| Crystal | Case | Method | Remark | Ligand uptake energy (negative = exothermic) [eV] |
|---|---|---|---|---|
| uncovered amorphous HfO2 surface | reaction Hf(Me2amd)2* + H(Me2amd)(g) → Hf(Me2amd)3* + H* (on O) (Me2amd = N,N'-dimethylacetamidinate) at a top Hf atom (originally bonded to 5 O), in-plane supercell area: 1.19 nm2 | rev-vdW-DF2//r2SCAN+rVV10 | not checked against measurements; a state may be metastable; crowded by its periodic images; one patch of a glass that a learned potential made; the last uptake includes an O atom's return to its site | -0.98 |
| surface-fluorinated α-Al2O3(0001), 15.3 F nm⁻² | reaction Al(Me2amd)2* + F* + H(Me2amd)(g) → Al(Me2amd)3* + HF(g) (Me2amd = N,N'-dimethylacetamidinate) at a top Al atom (originally bonded to 3 O and 3 F), in-plane supercell area: 1.37 nm2 | rev-vdW-DF2//r2SCAN+rVV10 | not checked against measurements; a state may be metastable | 1.83 |
| LaF3(0001) facet | reaction La(py)* + pyridine(g) → La(py)2* (py = pyridine) at a top La atom (originally bonded to 9 F), in-plane supercell area: 1.33 nm2 | ωB97M-V//r2SCAN+rVV10 | not checked against measurements; a state may be metastable | 0.02 |
| bare monoclinic ZrO2(-111) | reaction Zr(HCOO)3* + HCOOH(g) → Zr(HCOO)4* + H* (on O) at a top Zr atom (originally bonded to 6 O), 1.33 nm² cell | HSE06-D3(BJ)//r2SCAN+rVV10 | not checked against measurements; a state may be metastable | -1.07 |
| NiCl2(10-14) facet | reaction Ni* + Cl* + H2(g) → NiH* + HCl(g) at a top Ni atom (originally bonded to 5 Cl), in-plane supercell area: 1.44 nm2 | HSE06-D3(BJ)//r2SCAN+rVV10 | not checked against measurements; a state may be metastable | 1.79 |
| CuI(110) facet | reaction Cu* + CO(g) → Cu(CO)* at a top Cu atom (originally bonded to 3 I), in-plane supercell area: 1.52 nm2 | HSE06-D3(BJ)//r2SCAN+rVV10 | not checked against measurements | -0.72 |
| fluorinated (111)-oriented slab of bixbyite In2O3 with 3.4 × 10¹⁴ fluorine atoms per cm² | reaction In* + F* + Zn(C2H5)2(g) → In(C2H5)* + ZnF(C2H5)(g) at a top In atom (originally bonded to 3 O and 3 F), in-plane supercell area: 1.78 nm2 | ωB97M-V//r2SCAN+rVV10 | not checked against measurements; a state may be metastable | 0.74 |
| fluorinated β-Ga2O3(010), with 11.6 F per nm² | reaction Ga* + F* + Hhfac(g) → Ga(hfac)* + HF(g) at a top Ga atom (originally bonded to 3 F and 2 O), 1.37 nm² cell | RPBE//r2SCAN+rVV10 | not checked against measurements; a state may be metastable; the surface is metastable, as it has a lower form | 0.51 |